First-principles data

Task: estimate the GLLB-SC result for TlYS<sub>2</sub> (space group R-3m).
Answer: CBM effective mass 0.97 m_0

Q: What does PBEsol give for Cd2SSe (space group P-4m2) (+2% uniaxial strain along [001])?
A: The CBM effective mass is 0.07 m_0.

Task: estimate the PBEsol result for B1 AgCl (at a pressure of 6 GPa).
Answer: CBM effective mass 0.25 m_0
When AgCl (Fm-3m) at ambient pressure is measured, the electron mass is 0.431 m_e (polaron mass, low temperature, cyclotron resonance).

Q: What does PW91 give for zinc-blende ZnS (space group F-43m) (at 4.5 GPa)?
A: The CBM effective mass is 0.19 m_0.
In experiments on ZnS (zincblende, F-43m) at ambient pressure, the electron mass is 0.3 m_e (298 K).

Q: What does PBE give for Ga2InP3 (space group P3m1)?
A: The CBM effective mass is 0.07 m_0.

Q: What does r²SCAN give for AlN (+1% isotropic strain within the (0001) plane)?
A: The CBM effective mass is 0.31 m_0.

Q: What does PBEsol give for Rb<sub>6</sub>TeSe<sub>2</sub> (space group Immm)?
A: The CBM effective mass is 0.30 m_0.

Q: What does PBE give for Li<sub>2</sub>PdO<sub>2</sub> (space group Immm)?
A: The CBM effective mass is 0.86 m_0.

Task: estimate the GLLB-SC result for AlB<sub>2</sub>N<sub>3</sub> (space group I-4m2) (-1% isotropic strain within the (100) plane) (remark: doubtful).
Answer: CBM effective mass 0.40 m_0

Q: What does PBE+D3 give for 2H-SnS<sub>2</sub> (+1% biaxial strain parallel to (0001), zero out-of-plane strain)?
A: The CBM effective mass is 0.44 m_0.

Q: What does PBE give for beta-SiC (-2% [110] uniaxial strain)?
A: The CBM effective mass is 0.29 m_0.
Measurements on unstrained SiC (zincblende, F-43m) find an electron mass of 0.31 m_e.

Q: What does r²SCAN give for Ba<sub>2</sub>InVO<sub>6</sub> (space group Fm-3m)?
A: The CBM effective mass is 2.24 m_0.